Computed values

Ge₃Ga₂Te₆ [R3m] / DFT-LDA / density of states within about 0.4 eV of the Fermi level: 0.312 states/eV per atom
LiV₂O₄ spinel, -3% strain applied along the [001] axis / DFT-LDA / density of states within about 0.4 eV of the Fermi level: 0.673 states/eV per atom / spin polarisation near the Fermi level: 54.44 % / largest spin moment on one atom: 0.968 μB
MnNi₃ [P4/mmm], +1.6% strain applied along the [001] axis / r2SCAN meta-GGA (remark: doubtful) / density of states within about 0.4 eV of the Fermi level: 1.161 states/eV per atom
ordered TiS₀.₂₅Se₁.₇₅ [P3m1], in the Mo₄SSe₇ lattice / GFN1-xTB (tight binding) (remark: doubtful: it relaxed to a cell whose proportions differ from the given one's by over 8%) / density of states within about 0.4 eV of the Fermi level: 1.111 states/eV per atom
TaW4Ge3Si7 [Cm] / DFT (PBEsol) / density of states within about 0.4 eV of the Fermi level: 0.247 states/eV per atom
PtCu₅Sn₆ [C2/m], under biaxial strain of +3% in the (001) plane, other dimensions fixed / DFT (PBE) / density of states within about 0.4 eV of the Fermi level: 0.357 states/eV per atom
ordered Sr₀.₅Ca₀.₅Mg₂ [P6₃mc], -1.5% isotropic strain within the (0001) plane / DFT (PBEsol) / density of states within about 0.4 eV of the Fermi level: 0.753 states/eV per atom / energy relative to the unstrained cell: 2.642 meV/atom / mean in-plane stress, positive in tension: -0.905 GPa
CdCrTe₂ [Cm] / DFT (PBEsol) (remark: not the ground state) / density of states within about 0.4 eV of the Fermi level: 0.557 states/eV per atom / largest spin moment on one atom: 3.496 μB
Zr3AlC2 [P63/mmc], on the lattice of Ta3AlC2 / DFT (PBEsol) / density of states within about 0.4 eV of the Fermi level: 0.411 states/eV per atom
Pd2Ag7Cu3Sn4 [Pm], -1.2% uniaxial strain along [001] / DFT (PBEsol) / density of states within about 0.4 eV of the Fermi level: 0.312 states/eV per atom / uniaxial stress, positive in tension: -1.022 GPa
HfTi₇Si₇Ge [Pm], 1.5 GPa / r2SCAN meta-GGA / density of states within about 0.4 eV of the Fermi level: 0.357 states/eV per atom
hexagonal Laves phase NbFe₂ / DFT (PBE) / density of states within about 0.4 eV of the Fermi level: 1.377 states/eV per atom / spin polarisation near the Fermi level: -5.81 % / largest spin moment on one atom: 1.377 μB
Cs₃Cu₈Se₆ [C2/m], under biaxial strain of +1% in the (001) plane, other dimensions fixed / vdW-DF-cx (remark: doubtful) / density of states within about 0.4 eV of the Fermi level: 0.241 states/eV per atom
LiNbP₃O₁₀H [C2], in the LiVP₃O₁₀H lattice / r2SCAN meta-GGA (remark: doubtful) / density of states within about 0.4 eV of the Fermi level: 0.432 states/eV per atom
Ti₂TaNbSi₈ [Pm] / BLYP / density of states within about 0.4 eV of the Fermi level: 0.403 states/eV per atom
TaSe2 [C2/m] / optB88-vdW / density of states within about 0.4 eV of the Fermi level: 0.438 states/eV per atom